Simulation summary

| Compound | Space group | Case | Functional | Remark | Result |
|---|---|---|---|---|---|
| a-SiO₂ at a surface coverage of 4.1 OH/nm² | - | reaction O-H* + SiHCl3 → O-SiCl3* + H2 (first ligand exchange), 1.45 nm² cell | rev-vdW-DF2//r²SCAN+rVV10 | r2SCAN+rVV10 missed its lab check on barriers; one patch of a glass that a learned potential made | reaction barrier with respect to the adsorbed initial state 1.25 eV; transition state energy ETS referenced to the non-interacting reactants 0.62 eV; reverse activation energy relative to the adsorbed products 1.71 eV; overall barrier height including desorption, max(Ej − Ei) over all states i and later states j 1.25 eV |
| polar orthorhombic HfO₂ with Ce substituting for 12.5% of the cations | - | (111) film at +2% biaxial strain, one quasi-random Hf28Ce4O64 cell | r²SCAN+rVV10 | not checked against measurements | computed energy band gap (counting any defect levels) 2.21 eV |
| a-InGaZnO₄ (cooling rate 3 K/ps) | - | O atom (bonded to 3 In and 1 Ga; 2.85 Å from the defect) at an O vacancy (charge 0; the missing O was bonded to 2 In, 1 Ga and 1 Zn; nearest metals Zn at 1.5 Å, In at 1.9 Å, Ga at 2.1 Å, In at 3.0 Å and Ga at 3.6 Å) | r²SCAN | such values missed their lab check; a learned potential made the glass; includes a lasting rearrangement of the glass | ¹⁷O quadrupole coupling C_Q (eQV_zz/h) 2.23 MHz; quadrupolar asymmetry 0.38 |
| one Br atom on free-standing monolayer 1H-WS2 with one S vacancy in the upper face | - | - | rev-vdW-DF2 on r²SCAN+rVV10 geometries | barely checked against measurements | binding energy Eb at the lowest-energy site (with respect to the isolated atom, positive for binding) 2.31 eV; energy relative to ½ Br2 (at its deepest site) -1.07 eV |
| F-terminated Si(111) with one F per top-layer Si atom | - | etch step (*Si)3Si• + CCl4(g) → (*Si)3SiCl + CCl3(g) (the dangling bond taking Cl from CCl4), 1.15 nm² cell | RPBE//r²SCAN+rVV10 | r2SCAN+rVV10 missed its lab check on barriers; no saddle was found; semilocal DFT tends to lower or remove radicals' barriers; the barrier from the intact adsorbed state is unknown | highest overall barrier between any state and a later state, with the desorption step counted 0.00 eV |
| gaseous SnH2(PMe3)⁻ | - | doublet, in loosely held pieces, anion of: dihydrido(trimethylphosphine)tin | ωB97X-D3(BJ) | - | zero-point energy 3.370 eV |
| clean cobalt (0001) surface | - | ordered monolayer of the phosphonic acid C11H23O3P (R-PO(OH)2 → RPO3H* + ½ H2, R = undec-10-enyl) | optB88-vdW on rev-vdW-DF2 geometries | not checked against measurements; a small difference, which magnifies errors | incremental reaction energy per added molecule (3.17 → 3.81 nm⁻², negative if exothermic) -2.8 eV; incremental reaction energy per added molecule (3.81 → 4.76 nm⁻², negative if exothermic) -3.2 eV |
| glassy GeS₂ | - | one He atom, at one cell's lowest site, centred 3.74 Å from the nearest atom of the undisturbed glass, closest contact He to S 3.74 Å | PBE0-D3(BJ) on r²SCAN+rVV10 geometries | not checked against measurements; a learned potential made the glass | solution energy (relative to the free gas, negative if bound) -0.04 eV |
| ferroelectric Pca2_1 Hf₀.₅Zr₀.₅O₂(001) film sandwiched between Mo(110) electrodes under short-circuit conditions | - | 8 cation planes thick, ordered alloy, bcc Mo strained to fit the film, abrupt single-domain model, polarization counted from cubic fluorite, with Al in place of all the outermost cations and 1/2 O removed for each outermost cation at its top interface, polarized away from the top interface, planes counted from the interface that the polarization points away from | r²SCAN+rVV10 | not checked against measurements | average cation Bader charge in cation layer 7 2.66 e; average cation Bader charge in cation layer 8 2.29 e |
| β-trisilicon tetranitride | - | substitutional Tc impurity at the Si site (Tc_Si), in its lowest form at each charge | r²SCAN | the supercell may bias an open shell's anisotropy; not checked against measurements | lowest principal value of the force dipole tensor at defect charge q = +1, Fermi level at the top of the valence band (positive when it dilates the crystal) 5.8 eV; intermediate principal value of the elastic dipole tensor (positive = expansive) for charge state +1, Fermi level at the VBM 13.5 eV; most positive principal value of the elastic dipole tensor for charge state +1, Fermi level pinned at the VBM (positive for an expansive defect) 14.1 eV |
| gas-phase reaction YCp3(py) → YCp3 + pyridine | - | py: pyridine | PBE0-D3(BJ) | - | reactant Y-N distance to the leaving group 2.584 Å; cumulative Wiberg-Mayer bond order of the leaving ligand to the remaining fragment 0.32; reciprocal of the compliance constant of the bond that breaks 54 N/m; atoms-in-molecules (AIM) charge on the leaving ligand in the reactant 0.03 e; electronic dissociation energy to unrelaxed fragments 99 kJ/mol |
| isolated neutral In–Bi diatomic system | - | lowest electronic state found, spin-unrestricted | scalar-relativistic r²SCAN | - | ⟨S²⟩ value at R = 0.9 Å 2.00; ⟨S²⟩ value at R = 1 Å 0.00; ⟨S²⟩ value at R = 1.1 Å 0.00; ⟨S²⟩ value at R = 1.2 Å 0.00; ⟨S²⟩ value at R = 1.3 Å 0.00; ⟨S²⟩ value at R = 1.4 Å 0.00 |
| the reaction SiCl(CH3)3* → SiCl(CH3)2* + CH3* on Mo(110) | - | - | rev-vdW-DF2 | this method missed its lab check; the path may rise further; only an estimate, as no saddle converged; a reactant or product has no intact minimum; further bonds break past the saddle | activation barrier relative to the adsorbed reactant 0.42 eV; Ea,app (from the gas-phase reactant) -0.26 eV |
| Re₂C | P6₃/mmc, No. 194 | - | r²SCAN + spin-orbit coupling + Boltzmann transport | the same calculation in r2SCAN missed its lab check | phonon-limited electrical resistivity along a at 373 K 15.2 μΩ cm; ρc(373 K), phonon-limited 6.27 μΩ cm; ρph,avg at 373 K (average over directions) 10.3 μΩ cm |
| Ru at the Σ11 [11̄0] symmetric tilt grain boundary with (113) boundary plane in fcc Ir | - | substituting for Ir, 2.72 solute atoms per nm² | r²SCAN + Landauer transport | this method missed its lab check on pure metals' clean boundaries; the solute hardly binds there; the solute's site lies off the boundary plane; may not be converged | increase in resistance-area product over the clean boundary 0.015 fΩ m²; specific resistance 0.299 fΩ m²; mean electron reflectivity 37.9 %; Landauer conductance divided by cross-sectional area 1.266 ×10¹⁵ S/m² |
| amorphous HfO2 on amorphous Al2O3 | - | Hf atom (bonded to 6 O at 1.93 to 2.79 Å; 2.5 Å from the defect's centre; 1.1 Å into the amorphous HfO2 from the interface) at an O vacancy (charge +2; 1.0 Å into the amorphous Al2O3 from the interface) in a stack | HSE06 ΔSCF | atoms' shifts narrowly missed their lab check; one small model of the interface; includes a wider rearrangement of the stack; the frozen core made Hf's shifts 21% too large in test molecules | defect-induced shift in the Hf 4f binding energy of the same atom 0.39 eV |
| a-HfO₂ with 6.7 F/nm² | - | reaction HfCl4* → Hf vacancy + HfCl4(g) at a top Hf atom (originally bonded to 5 F and 1 O), 1.19 nm² cell | RPBE//r²SCAN+rVV10 | not checked against measurements; a state may be metastable; one patch of a glass that a learned potential made; the surface is metastable, as it has a lower form | E_des(etch product) 1.02 eV |
| a free-standing (010) film of 10 cation layers cut from β (C2/m) Ga2O3 | - | indexed on a 12.2 × 3.0 × 5.8 Å cell, with 3 HF taken up on each face per 69 Å² cell | r²SCAN+rVV10 | not checked against measurements | cation interlayer relaxation Δd_1,2 vs. bulk (counted from the surface inward, top and bottom averaged) -6.7 %; cation interlayer relaxation Δd_2,3 vs. bulk (counted from the surface inward, top and bottom averaged) 3.6 %; cation interlayer relaxation Δd_3,4 vs. bulk (counted from the surface inward, top and bottom averaged) -1.4 %; cation interlayer relaxation Δd_4,5 vs. bulk (counted from the surface inward, top and bottom averaged) 0.8 %; cation interlayer relaxation Δd_5,6 vs. bulk (counted from the surface inward, top and bottom averaged) -0.8 % |
| scandium trialuminide (Al₃Sc) | Pm3̄m, No. 221 | solute Ag atoms, rich limits set by the pure elements or spontaneous vacancies, ignoring other compounds | RPBE on r²SCAN geometries | the same calculation in r2SCAN missed its lab check | equilibrium activation energy Q for diffusion via Al vacancies in the Al-rich limit, measured from its lowest-energy site 2.36 eV; activation energy for Al-vacancy-mediated diffusion at equilibrium under Sc-rich conditions, referenced to the most stable site 1.78 eV |
| clean GaN(10-10) | - | reaction AlCl3(g) → AlCl2* + Cl* (dissociative adsorption; AlCl2 goes to the Ga atom and Cl to the N atom) at two bonded surface atoms (bare Ga and bare N), 1.32 nm² cell | r²SCAN+rVV10 | - | zero-point correction to Ea from the adsorbed state -0.06 eV; zero-point energy correction to the transition-state energy relative to the separated reactants -0.02 eV; zero-point energy correction to the adsorption energy before reaction 0.04 eV; ZPE(product) − ZPE(separated reactants) 0.00 eV |
| (101̄0) surface of fluorinated wurtzite-type ZnO, 11.9 F atoms/nm² | - | ligand transfer F* + HBr → Br* + HF, which hands Br to a top Zn atom (originally bonded to 4 F and 1 O), 1.34 nm² cell | HSE06-D3(BJ)//r²SCAN+rVV10 | r2SCAN+rVV10 missed its lab check on barriers; a higher saddle may lie on the way; the saddle covers only a later part of the step; the surface is metastable, as it has a lower form | energy barrier from the adsorbed state 0.08 eV; apparent activation barrier relative to the separated reactants -0.30 eV; highest overall barrier between any state and a later state, with the desorption step counted 0.17 eV |
| a-Ta₂O₅ with a surface OH coverage of 4.7 per nm² | - | reaction BuPO3H2 → O2P(OH)Bu* + H* (by O-H scission; BuPO3H2 = butylphosphonic acid), 1.27 nm² cell | optB88-vdW//r²SCAN+rVV10 | not checked against measurements; one patch of a glass that a learned potential made; the slab has a lower form | reaction energy before product desorption, relative to the separated reactants -1.95 eV |
| pseudomorphic Ti/Rh(111) | - | - | rev-vdW-DF2 | the same calculation in r2SCAN+rVV10 missed its lab check on wetting | per-atom energy of deposited monolayer 1 relative to the unstrained bulk metal (negative if the film wets the substrate) -0.38 eV; formation energy per atom of monolayer 2 relative to the unstrained bulk metal 0.04 eV; formation energy per atom of monolayer 3 relative to the unstrained bulk metal 0.18 eV; change in surface energy on adding the first monolayer, relative to the bulk metal -0.98 J/m²; binding energy per atom of the first monolayer relative to free atoms (positive = bound) 5.77 eV; overlayer-to-subsurface energy difference per atom, E_sub − E_surf, for the first ML capped by one substrate layer -0.99 eV |
| Ru(0001) surface with a 1/4 ML p(2×2) oxygen adlayer in hcp hollow sites | - | Al atom (bonded to 2 H and N, and to O of the surface) of intact adsorbed AlH3(NMe3), coverage 0.99 per nm² | r²SCAN ΔSCF on r²SCAN+rVV10 geometries | not checked against measurements; at best metastable, as a reacted form is lower | core-level Al 2p3/2 binding-energy shift (relative to Al bonded to 3 H and N in gaseous AlH3(NMe3), after adding the adsorbate-free surface's work function) -0.34 eV; initial-state part of the Al 2p3/2 shift (relative to Al bonded to 3 H and N in gaseous AlH3(NMe3), after adding the adsorbate-free surface's work function) 1.97 eV; final-state (screening) part of the Al 2p3/2 shift (relative to Al bonded to 3 H and N in gaseous AlH3(NMe3), after adding the adsorbate-free surface's work function) -2.31 eV |